| Formula | Symmetry | Case | Method | Remark | Result |
|---|---|---|---|---|---|
| amorphous InGaZnO4 (cooled at 270 K/ps) | - | In atom (bonded to 5 O; 3.17 Å from the defect) at interstitial H (charge -1; as a hydroxyl; nearest metals Zn at 2.1 Å, Ga at 2.3 Å, Ga at 2.5 Å, In at 2.9 Å and In at 3.2 Å) | DFT (r2SCAN) | not checked against measurements; a learned potential made the glass; metals trap two of the electrons, and in HSE06 such forms are almost never as stable as charge +1; includes a lasting rearrangement of the glass; without the cell's charged background, about 0.2 eV higher per unit of positive charge; with the core hole its sign may differ | initial-state In 1s binding energy relative to the average for indium in the defect-free film -0.04 eV; In 1s BE shift (initial state only, same atom, defective minus pristine) -0.10 eV |
| NiPdGe | P4/nmm | DFT-r2SCAN optimised crystal structure | PBEsol + Boltzmann transport with a constant relaxation time | the same calculation in r2SCAN missed its lab check on Hall coefficients for a constant mean free path; the mean Hall coefficient's sign depends on the scattering that is assumed | 295 K ordinary Hall coeff. (low field, B along a, − for electrons, + for holes) 0.041 ×10⁻¹⁰ m³/C; ordinary part of the weak-field Hall coefficient at 295 K for H//c (R_H < 0 if electron-like) 0.950 ×10⁻¹⁰ m³/C; direction-averaged ordinary low-field Hall coefficient R_H at 295 K (negative for electrons) 0.344 ×10⁻¹⁰ m³/C |
| transition state of the gas-phase oxidative addition Ru(chd)(CO)2 + NH3 → RuH(NH2)(chd)(CO)2 | - | singlet path; chd: 1,3-cyclohexadiene | ωB97X-D3(BJ) | - | imaginary frequency magnitude 958 cm^-1; sum of Hirshfeld atomic charges Σq over the fragment from reactant 1 0.18 e |
| additional potassium atom in an a-C:H matrix with 36 atomic percent hydrogen | - | lowest-energy site per supercell, averaged over supercells | PBEsol on r2SCAN geometries | not checked against measurements; the glass is a bond-switching model; charge or spin leaves the guest in some cells; an electronic state is unsure | donor level (+/0) above E_v 1.58 eV |